First-principles data

We ran SOGGA on a (1 0 0) slab of V2WO6 in P42/mnm, #136 (film thickness 9.3 Å) and found that its total magnetic moment per atom is 0.34 μB/atom.
When InPd2Pu2 in P4/mbm, #127 is calculated with r²SCAN (remark: not the ground state), the total magnetic moment per atom is 2.13 μB/atom.
When Bi4CeLaLi6 in C2/m, #12 is calculated with r²SCAN, the total magnetic moment per atom is 0.08 μB/atom.
When a (0 1 0) slab of Ga5Co6Ge in Cmmm, #65 (film thickness 6.0 Å) is calculated with HSE06 (remark: doubtful), the total magnetic moment per atom is 0.82 μB/atom.
When Co4Mn4Si3Ge in Pm, #6 is calculated with PBEsol, the total magnetic moment per atom is 1.11 μB/atom.
When a (11-20) slab of CoFe5 in P-3m1, #164 (film thickness 5.9 Å) is calculated with HSE06, the total magnetic moment per atom is 2.73 μB/atom.
When the (110) surface of TiMnRhGe in F-43m (6.3 Å film) is calculated with PBEsol, the total magnetic moment per atom is 0.45 μB/atom.
When NiCoCa4O6 in C2/m, #12 is calculated with BEEF-vdW, the total magnetic moment per atom is 0.13 μB/atom.